Within r2SCAN, the neutral point defect Vac_Na (site 2 of 2) in rhombohedral Na2ScAgCl6 (space group R3) (periodic cell with 30 atoms) is found to have a net spin magnetization integrated over the cell of 1 Bohr magnetons and a max. atomic spin moment m_s of 0.253 Bohr magnetons.
A neutral Na-on-Tl antisite in Na2LiTlCl6 (space group R3) (40-atom cell) was studied in r2SCAN, where its net spin magnetization integrated over the cell equals 2 Bohr magnetons and its max. atomic spin moment m_s equals 0.460 Bohr magnetons.
The point defect Cu_Zn (next to 4 Se) in trigonal Hg4Zn2Se3Te3 (space group P3m1) (1 of 6 replaced) was studied in PBEsol (remark: doubtful: the moment doesn't fit the electron count, so bands are partly filled on this k-mesh), where its net spin magnetization integrated over the cell equals 0.672 Bohr magnetons and its max. atomic spin moment m_s equals 0.123 Bohr magnetons.
The neutral point defect H_i in rhombohedral Sr3Bi2 (space group R-3c) (periodic cell with 30 atoms) was studied in r2SCAN+rVV10, where its net spin magnetization integrated over the cell equals 1 Bohr magnetons and its max. atomic spin moment m_s equals 0.314 Bohr magnetons.